At the r2SCAN level, K$_{3}$NaAlH$_{6}$ (P$\bar{3}$m1, No. 164) shows a total magnetic moment per atom of 0.00 Bohr magnetons per atom.

At the PBE level, La$_{2}$ReO$_{5}$ (I4/m, No. 87) shows a total magnetic moment per atom of 0.00 Bohr magnetons per atom.

According to PBE, Cs$_{2}$HgCrS$_{4}$ (I$\bar{4}$, No. 82) has a total magnetic moment per atom of 0.25 Bohr magnetons per atom.

According to r2SCAN, Li2SnO3 (C2/m) has a total magnetic moment per atom of 0.00 Bohr magnetons per atom.

According to r2SCAN+rVV10, BN (P-6m2) has a total magnetic moment per atom of 0.00 Bohr magnetons per atom.

At the PBE level, Cr$_{5}$CoB$_{4}$ (P4/m, No. 83) shows a total magnetic moment per atom of 0.13 Bohr magnetons per atom.

According to r2SCAN, LaRhPb$_{2}$ (Cmcm, No. 63) has a total magnetic moment per atom of 0.00 Bohr magnetons per atom.

According to r2SCAN+U, Ni2Fe3F12 (P2) has a total magnetic moment per atom of 0.59 Bohr magnetons per atom.

According to PBE, YCdSbTe (P3m1, No. 156) has a total magnetic moment per atom of 0.00 Bohr magnetons per atom.

At the r2SCAN level, CsLiNb$_{2}$O$_{6}$ (P$\bar{3}$, No. 147) shows a total magnetic moment per atom of 0.00 Bohr magnetons per atom.

According to HSEsol, Rb2LiIrBr6 (P-3m1) has a total magnetic moment per atom of 0.00 Bohr magnetons per atom.

According to r2SCAN, Li$_{4}$Mn$_{2}$Sb$_{3}$ (Cc, No. 9) has a total magnetic moment per atom of 1.00 Bohr magnetons per atom.

At the r2SCAN level, Fe$_{5}$Al$_{8}$ (I4/mmm, No. 139) shows a total magnetic moment per atom of 0.71 Bohr magnetons per atom.

At the r2SCAN level, Cs$_{3}$Cu$_{2}$(ClO$_{4}$)Cl$_{6}$ (Cm, No. 8) (remark: the magnetic order is undecided) shows a total magnetic moment per atom of 0.12 Bohr magnetons per atom.

At the r2SCAN level, irarsite (IrAsS) (P2$_{1}$3, No. 198) shows a total magnetic moment per atom of 0.00 Bohr magnetons per atom.

According to r2SCAN+rVV10, orthorhombic CsI₂In (Amm2) has a total magnetic moment per atom of 0.00 Bohr magnetons per atom.

According to r2SCAN+rVV10, Y$_{2}$(OH)$_{3}$F$_{3}$ (P$\bar{6}$, No. 174) has a total magnetic moment per atom of 0.00 Bohr magnetons per atom.

According to r2SCAN+rVV10, RbEuBi (P4/nmm, No. 129) (remark: the magnetic order is undecided) has a total magnetic moment per atom of 2.33 Bohr magnetons per atom.

According to rev-vdW-DF2, half-Heusler LiMgSb (F-43m) has a total magnetic moment per atom of 0.00 Bohr magnetons per atom.

At the PBE level, Li$_{13}$Si$_{3}$ (C2/m, No. 12) shows a total magnetic moment per atom of 0.00 Bohr magnetons per atom.

According to HSE06, brownmillerite Sr$_{2}$MnAlO$_{5}$ has a total magnetic moment per atom of 0.00 Bohr magnetons per atom.

At the r2SCAN+U level, VSbO4 (Cmmm) shows a total magnetic moment per atom of 0.00 Bohr magnetons per atom.

According to r2SCAN+D4, LiCd$_{2}$Te$_{2}$F$_{13}$ (P1, No. 1) has a total magnetic moment per atom of 0.00 Bohr magnetons per atom.

At the r2SCAN+rVV10 level, 1T-palladium disulfide shows a total magnetic moment per atom of 0.00 Bohr magnetons per atom.

According to r2SCAN, Cu3Au3Ge (R-3m) has a total magnetic moment per atom of 0.00 Bohr magnetons per atom.

At the PBE level, Ti$_{4}$NiBi$_{2}$ (I4/mcm, No. 140) shows a total magnetic moment per atom of 0.00 Bohr magnetons per atom.

According to r2SCAN+U, Li$_{3}$Mn$_{2}$In$_{3}$O$_{8}$ (C222, No. 21) has a total magnetic moment per atom of 0.00 Bohr magnetons per atom.

At the PBE level, KCuMnF$_{6}$ (P$\bar{4}$2$_{1}$m, No. 113) shows a total magnetic moment per atom of 0.00 Bohr magnetons per atom.

At the r2SCAN level, Zr$_{5}$Ti$_{4}$Be$_{12}$Te$_{3}$ (P$\bar{6}$2m, No. 189) shows a total magnetic moment per atom of 0.00 Bohr magnetons per atom.

According to PBE, BeB$_{4}$ (beryllium tetraboride) (Pnnm, No. 58) has a total magnetic moment per atom of 0.00 Bohr magnetons per atom.

According to PBE, Au$_{2}$O$_{3}$ (digold trioxide) (Fdd2, No. 43) has a total magnetic moment per atom of 0.00 Bohr magnetons per atom.

At the r2SCAN level, KAgBeF$_{5}$ (C2/c, No. 15) shows a total magnetic moment per atom of 0.00 Bohr magnetons per atom.